First-principles data

1. one Mg atom on a free-standing trigonal-prismatic (1H) TaS2 monolayer lacking one S atom in the upper face and the S atom directly beneath it, in its adsorbed configuration: rev-vdW-DF2 (remark: the same calculation in r2SCAN+rVV10 missed its lab check) magnitude of z relative to the sheet midplane 2.35 Å
2. a-In–Ga–Zn–O with cation ratio In:Ga:Zn = 3:2:1, In atom (bonded to 5 O; 3.69 Å from the defect) at interstitial H (charge -1; as H on metal; nearest metals Ga at 1.6 Å, In at 2.5 Å, In at 2.7 Å, Ga at 3.2 Å and Ga at 3.3 Å): DFT (r2SCAN) (remark: not checked against measurements; a learned potential made the glass; usually not the lowest form at this charge; includes a lasting rearrangement of the glass; without the cell's charged background, about 0.2 eV higher per unit of positive charge; with the core hole its sign may differ) initial-state In 1s core-level shift (CLS) from the mean In binding energy in the defect-free film 0.37 eV, In 1s BE shift (initial state only, same atom, defective minus pristine) 0.07 eV
3. monoclinic (P21/c) Hf0.5Zr0.5O2 with Sr on 3.12% of the cation sites and compensating vacancies on 1.56% of the O sites, clamped to the polar phase's (001) plane at +3% biaxial strain, in its own lowest orientation, one quasi-random Zr16Hf15SrO63 cell: r²SCAN+rVV10 (remark: not checked against measurements) theoretical energy gap (counting any defect levels) 4.3 eV
4. reaction [In(H2O)6]³⁺ + C4H5NO4²⁻ ⇌ [In(C4H5NO4)(H2O)3]⁺ + 3 H2O in aqueous solution, ligand, in any protonation state: L-aspartate: DLPNO-CCSD(T)/CBS//B3LYP-D4 plus ωB97M-V/SMD solvation with no outer waters (remark: the same calculation in ωB97M-V/SMD missed its lab check; the method's mean absolute error on like measurements is 9.5 log units) base-10 logarithm of the binding constant K at 25 °C 31.2
5. sphalerite zinc telluride, point defect N_i: hybrid DFT (HSE06) (remark: a lower state may be missing; spin-orbit coupling matters here, and is left out; this method missed its lab check) E(+1/0) - E_VBM 0.32 eV, E_CBM - E(+1/0) 2.00 eV, E(0/-1) - E_VBM 1.06 eV, E_CBM - E(0/-1) 1.26 eV
6. gas-phase reaction Fe(PF3)4 → Fe(PF3)3 + PF3: PBE0-D3(BJ) Fe-P internuclear distance to the outgoing ligand in the undissociated reactant 2.146 Å, total Wiberg-Mayer bond order to the leaving ligand 0.64, relaxed bond stiffness (inverse compliance) of the bond being cleaved 169 N/m, Σq_Bader over the atoms of the leaving ligand, reactant state -0.04 e, bond snapping energy (electronic, unrelaxed fragments) 159 kJ/mol
7. clean (110) facet of W, reaction HfCl4 → HfCl3* + Cl* at a full inhibitor layer of acetic acid (bound by AcOH → C2H3O2* + ½ H2; 7.4 per nm²), lateral cell area 1.48 nm², under 10 Pa of gas: transition-state theory on r²SCAN+rVV10 (remark: not checked against measurements; from a constrained structure, not a true saddle; the inhibitors move aside, over an unknown barrier; the product can fall back, so it assumes a further step that takes 1 s; the top may be a constrained point on the way into the layer; with estimated vibrations) log10 of the net turnover frequency in s⁻¹ at 150 °C, neglecting competing reactions -17.5, log10 of the net turnover frequency in s⁻¹ at 250 °C, neglecting competing reactions -16.8, log10 of the net turnover frequency in s⁻¹ at 350 °C, neglecting competing reactions -16.3
8. two-atom system of uncharged Kr and Os in free space, lowest unrestricted SCF solution located: scalar-relativistic r²SCAN expectation value of the total spin-squared operator S² at r = 1.4 Å 2.01, expectation value of the total spin-squared operator S² at r = 1.5 Å 2.02, expectation value of the total spin-squared operator S² at r = 1.6 Å 2.02, expectation value of the total spin-squared operator S² at r = 1.8 Å 2.01, expectation value of the total spin-squared operator S² at r = 2 Å 2.14, expectation value of the total spin-squared operator S² at r = 2.2 Å 6.01